Nb impurity at the (112̄3) symmetric tilt boundary with [11̄00] tilt axis in hexagonal close-packed Ru, one solute atom per 0.83 nm² by r2SCAN (remark: only its sign was checked against measurements; the host has moments that may be an artifact) => Rice-Wang strengthening energy per solute atom (positive = strengthening, negative = embrittling), solute in its most stable site on either fracture surface 0.24 eV, change in the Griffith work of interfacial separation due to the solute (most stable site on either fracture surface) 0.05 J m⁻²
Cu-for-Ti substitution at the Σ = 5 (210)[001] symmetric tilt GB in rock-salt-structured TiN, one solute atom per 0.80 nm² by r2SCAN (remark: not checked against measurements) => Rice-Wang change in work of separation per solute atom, solute left in its as-cleaved position (negative if embrittling) -0.39 eV, areal change in separation energy caused by the solute, with no solute rearrangement to other sites on the fracture surface -0.08 J m⁻², free-surface segregation energy ΔE_seg^FS in TiN, relative to the solute on a substitutional bulk site, with the solute where cleavage leaves it (negative = segregation favored) -1.28 eV
Pd at the Rh Σ11 (113) symmetric tilt GB with [11̄0] tilt axis (fcc), one solute atom per 0.84 nm² by RPBE (remark: only its sign in r2SCAN was checked against measurements) => Rice-Wang strengthening energy per solute atom (positive = strengthening, negative = embrittling), solute in its most stable site on either fracture surface -0.48 eV
C at the bcc W Σ3(110) twist grain boundary, one solute atom per 0.85 nm² by RPBE (remark: only its sign in r2SCAN was checked against measurements) => Rice-Wang change in work of separation per solute atom, solute left in its as-cleaved position (negative if embrittling) -0.73 eV
S segregated to the coincidence interface between Ir(111) and N-terminated wurtzite AlN(0001̄), one solute atom per 0.77 nm², matched at 4:3 surface cells, rotated by 30°, AlN strained by 1% and 1% by r2SCAN (remark: this method missed its lab check; an idealized interface, with no sites tried inside the AlN; the fracture surfaces are metastable) => change in Griffith work of interfacial separation per solute atom (Rice-Wang, negative if embrittling), solute on the iridium fracture surface -3.40 eV, segregation-induced change in ideal work of fracture per unit area, solute ending up on the Ir fracture surface -0.71 J m⁻²
Zn at the coincidence interface of Ru(0001) with N-terminated WC-type TaN(0001), one solute atom per 1.01 nm², matched at 16:13 surface cells, rotated by 13.9°, TaN strained by 2.2% and 2.2% by PBEsol (remark: the same calculation in r2SCAN missed its lab check; an idealized interface, with no sites tried inside the TaN; the fracture surfaces are metastable) => solute-induced change in the work of separation per solute atom in the Rice-Wang model, solute on the TaN side after fracture (negative = embrittling) 0.28 eV
zinc segregated at the Mo(110)∥Si-terminated 3C-SiC(111) coincidence interface, one solute atom per 0.84 nm², matched at 6:5 surface cells, rotated by 19.5°, SiC strained by 2.3% and 0.2% by PBEsol (remark: the same calculation in r2SCAN missed its lab check; an idealized interface, with no sites tried inside the SiC; includes a transfer of charge that parted faces wouldn't have) => solute-induced change in the work of separation per solute atom in the Rice-Wang model, solute on the SiC side after fracture (negative = embrittling) -1.52 eV
Mg impurity at the coincidence-matched Ru(0001)/Ta(110) (bcc) heterointerface, one solute atom per 0.76 nm², matched at 6:5 surface cells, rotated by 19.5°, Ta strained by 0.2% and -1.8% by RPBE (remark: the same calculation in r2SCAN missed its lab check; an idealized interface, with no sites tried inside the Ta; the conductor would break within itself first) => change in Griffith work of interfacial separation per solute atom (Rice-Wang, negative if embrittling), solute on the ruthenium fracture surface -1.22 eV
V at the Cu Σ11 (113) symmetric tilt GB with [11̄0] tilt axis (fcc), one solute atom per 0.85 nm² by r2SCAN (remark: only its sign was checked against measurements) => Rice-Wang strengthening energy per solute atom (positive = strengthening, negative = embrittling), solute in its most stable site on either fracture surface 0.01 eV, change in the Griffith work of interfacial separation due to the solute (most stable site on either fracture surface) 0.00 J m⁻²
B-for-Si substitution at the coincidence interface of N-terminated wurtzite AlN(0001̄) on tetragonal MoSi₂(110), one solute atom per 0.71 nm², matched at 4:9 surface cells, rotated by 0.1°, AlN strained by -2.8% and -3.1% by PBEsol (remark: the same calculation in r2SCAN missed its lab check; an idealized interface, with no sites tried inside the AlN; the fracture surfaces are metastable; the conductor would break within itself first) => solute-induced change in the work of separation per solute atom in the Rice-Wang model, solute on the MoSi₂ side after fracture (negative = embrittling) -0.83 eV
Mg substituting for Al at the Σ5 (310)[001] symmetric tilt grain boundary in L1_2-Al₃Sc, one solute atom per 1.06 nm² by RPBE (remark: not checked against measurements) => Rice-Wang strengthening energy per solute atom (positive = strengthening, negative = embrittling), solute in its most stable site on either fracture surface -0.20 eV
Al at the Ru/Ti coincidence interface (Ru(0001) ∥ Ti(0001)), one solute atom per 1.01 nm², matched at 16:13 surface cells, rotated by 13.9°, Ti strained by 2.2% and 2.2% by PBEsol (remark: the same calculation in r2SCAN missed its lab check; an idealized interface, with no sites tried inside the Ti; the conductor would break within itself first) => change in Griffith work of interfacial separation per solute atom (Rice-Wang, negative if embrittling), solute on the ruthenium fracture surface -0.81 eV
B in an interstitial site at the commensurate IrAl(110)/TaN(0001) interface, TaN in the WC-type structure with Ta termination, one solute atom per 1.14 nm², matched at 9:16 surface cells, rotated by 5.9°, TaN strained by -0.4% and -4.2% by RPBE (remark: the same calculation in r2SCAN missed its lab check; an idealized interface, with no sites tried inside the TaN; the conductor would break within itself first) => solute-induced change in the work of separation per solute atom in the Rice-Wang model, solute on the IrAl side after fracture (negative = embrittling) 0.12 eV
interstitial F at the coincidence interface of Al₃Sc(111) with N-terminated wurtzite AlN(0001̄), one solute atom per 1.16 nm², matched at 4:13 surface cells, rotated by 13.9°, AlN strained by 3.2% and 3.2% by r2SCAN (remark: this method missed its lab check; an idealized interface, with no sites tried inside the AlN; the conductor would break within itself first; the fracture surfaces are metastable; includes a transfer of charge that parted faces wouldn't have) => solute-induced change in the work of separation per solute atom in the Rice-Wang model, solute on the AlN side after fracture (negative = embrittling) 1.64 eV, change in interfacial work of separation ΔW_sep per area, solute on the AlN side after fracture 0.23 J m⁻²
substitutional Sb on Si sites at the MoSi₂(110)/TaN(0001) interface (tetragonal MoSi₂, N-terminated WC-type TaN), one solute atom per 0.71 nm², matched at 4:9 surface cells, rotated by 0.1°, TaN strained by 2.8% and 2.5% by PBEsol (remark: the same calculation in r2SCAN missed its lab check; an idealized interface, with no sites tried inside the TaN; the fracture surfaces are metastable) => solute-induced change in the work of separation per solute atom in the Rice-Wang model, solute on the MoSi₂ side after fracture (negative = embrittling) -1.51 eV
Cu substituting for Si at the coincidence interface of Si-terminated NiSi2(111) with N-terminated TiN(111), one solute atom per 0.88 nm², matched at 7:12 surface cells, rotated by 10.9°, TiN strained by -2.8% and -2.8% by RPBE (remark: the same calculation in r2SCAN missed its lab check; an idealized interface, with no sites tried inside the TiN; the conductor would break within itself first; the fracture surfaces are metastable) => solute-induced change in the work of separation per solute atom in the Rice-Wang model, solute on the NiSi₂ side after fracture (negative = embrittling) -0.53 eV